DFT results

DFT-r2SCAN predicts that Zn2SnSiAs4 (I-42m) (at 600 K) has an a-axis κ$_{ph}$ within one 100 nm crystallite of 4.3 W m⁻¹ K⁻¹, a lattice thermal conductivity along the b axis within a single 100 nm grain of 4.3 W m⁻¹ K⁻¹ and a κ$_L$ ∥ c (within one 100 nm grain) of 3.2 W m⁻¹ K⁻¹.
r2SCAN+U predicts that Ca3Mo2O7 (Cc) (at 600 K) has an a-axis κ$_{ph}$ within one 100 nm crystallite of 2.1 W m⁻¹ K⁻¹, a lattice thermal conductivity along the b axis within a single 100 nm grain of 2.5 W m⁻¹ K⁻¹ and a κ$_L$ ∥ c (within one 100 nm grain) of 2.7 W m⁻¹ K⁻¹.
DFT-r2SCAN gives MnPd$_3$O$_8$ (R$\bar{3}$m) (temperature: 600 K) an a-axis κ$_{ph}$ within one 100 nm crystallite of 16 W m⁻¹ K⁻¹, a lattice thermal conductivity along the b axis within a single 100 nm grain of 16 W m⁻¹ K⁻¹ and a κ$_L$ ∥ c (within one 100 nm grain) of 15 W m⁻¹ K⁻¹.
DFT-r2SCAN gives Zn$_3$FeCr$_8$S$_{16}$ (R3m) (temperature: 600 K) an a-axis κ$_{ph}$ within one 100 nm crystallite of 4.0 W m⁻¹ K⁻¹, a lattice thermal conductivity along the b axis within a single 100 nm grain of 4.0 W m⁻¹ K⁻¹ and a κ$_L$ ∥ c (within one 100 nm grain) of 4.2 W m⁻¹ K⁻¹.
r2SCAN+rVV10 gives magnesium thiogallate (MgGa$_2$S$_4$) (R$\bar{3}$m) (temperature: 600 K) an a-axis κ$_{ph}$ within one 100 nm crystallite of 7.3 W m⁻¹ K⁻¹, a lattice thermal conductivity along the b axis within a single 100 nm grain of 7.3 W m⁻¹ K⁻¹ and a κ$_L$ ∥ c (within one 100 nm grain) of 0.71 W m⁻¹ K⁻¹.
DFT-r2SCAN gives SmMoO4Cl (C2/m) (at 300 K) an a-axis κ$_{ph}$ within one 100 nm crystallite of 1.6 W m⁻¹ K⁻¹, a lattice thermal conductivity along the b axis within a single 100 nm grain of 1.5 W m⁻¹ K⁻¹ and a κ$_L$ ∥ c (within one 100 nm grain) of 1.7 W m⁻¹ K⁻¹.
DFT-r2SCAN predicts that RbGa$_3$ (I$\bar{4}$m2) (temperature: 300 K) has an a-axis κ$_{ph}$ within one 100 nm crystallite of 1.1 W m⁻¹ K⁻¹, a lattice thermal conductivity along the b axis within a single 100 nm grain of 1.1 W m⁻¹ K⁻¹ and a κ$_L$ ∥ c (within one 100 nm grain) of 1.2 W m⁻¹ K⁻¹.
r2SCAN+U predicts that Bi2CoMnO6 (C2/c) (at 300 K) has an a-axis κ$_{ph}$ within one 100 nm crystallite of 1.9 W m⁻¹ K⁻¹, a lattice thermal conductivity along the b axis within a single 100 nm grain of 1.8 W m⁻¹ K⁻¹ and a κ$_L$ ∥ c (within one 100 nm grain) of 1.9 W m⁻¹ K⁻¹.
DFT-r2SCAN gives MgTeO$_4$ (P2/c) (temperature: 600 K) an a-axis κ$_{ph}$ within one 100 nm crystallite of 4.0 W m⁻¹ K⁻¹, a lattice thermal conductivity along the b axis within a single 100 nm grain of 3.8 W m⁻¹ K⁻¹ and a κ$_L$ ∥ c (within one 100 nm grain) of 5.5 W m⁻¹ K⁻¹.
r2SCAN+U predicts that Ni-diopside (CaNiSi$_2$O$_6$) (temperature: 300 K) has an a-axis κ$_{ph}$ within one 100 nm crystallite of 4.5 W m⁻¹ K⁻¹, a lattice thermal conductivity along the b axis within a single 100 nm grain of 4.1 W m⁻¹ K⁻¹ and a κ$_L$ ∥ c (within one 100 nm grain) of 8.1 W m⁻¹ K⁻¹.
DFT-r2SCAN gives Ca$_2$BiTaO$_6$ (Cmc2$_1$) (temperature: 300 K) an a-axis κ$_{ph}$ within one 100 nm crystallite of 1.0 W m⁻¹ K⁻¹, a lattice thermal conductivity along the b axis within a single 100 nm grain of 0.80 W m⁻¹ K⁻¹ and a κ$_L$ ∥ c (within one 100 nm grain) of 1.3 W m⁻¹ K⁻¹.
DFT-r2SCAN predicts that Li3AuO3 (P42/mnm) (at 300 K) has an a-axis κ$_{ph}$ within one 100 nm crystallite of 3.3 W m⁻¹ K⁻¹, a lattice thermal conductivity along the b axis within a single 100 nm grain of 3.3 W m⁻¹ K⁻¹ and a κ$_L$ ∥ c (within one 100 nm grain) of 3.4 W m⁻¹ K⁻¹.